{"compound": "Ti2Co4GaGe", "space_group": "#166", "method": "DFT-r2SCAN", "states at the Fermi level [per eV per atom]": 0.33}
{"compound": "Zr8N7", "space_group": "#12", "method": "DFT-r2SCAN", "states at the Fermi level [per eV per atom]": 0.30}
{"compound": "PtSbSe", "space_group": "#198", "method": "DFT-r2SCAN", "colour CIELAB (L*)": 72, "colour CIELAB (a*)": -3, "colour CIELAB (b*)": -2, "colour CIELAB (C*)": 3}
{"compound": "Ca2PdSn6", "space_group": "Amm2", "method": "DFT-r2SCAN", "calculated band gap with spin-orbit coupling [eV]": 0.00}
{"compound": "BaAs2S4", "space_group": "#14", "method": "DFT-HSE06", "calculated band gap [eV]": 2.17}
{"compound": "Na2BiIO6", "space_group": "#14", "method": "DFT-HSE06", "calculated least direct gap [eV]": 3.48, "calculated band gap with spin-orbit coupling [eV]": 2.53, "calculated least direct gap with spin-orbit coupling [eV]": 3.19}
{"compound": "V3Co4Ga", "space_group": "#123", "method": "DFT-r2SCAN", "shear modulus [GPa]": 99.2, "Young's modulus [GPa]": 257, "Poisson ratio": 0.29, "density [g/cm³]": 8.00, "hydrostatic bulk modulus [GPa]": 208, "universal anisotropy index": 0.53}
{"compound": "Ba2LaCrO6", "space_group": "#12", "method": "r2SCAN+U", "mean Bader basin volume (Ba) [Å³]": 23.1, "mean Bader basin volume (La) [Å³]": 17.1, "mean Bader basin volume (Cr) [Å³]": 6.2, "mean Bader basin volume (O) [Å³]": 13.4}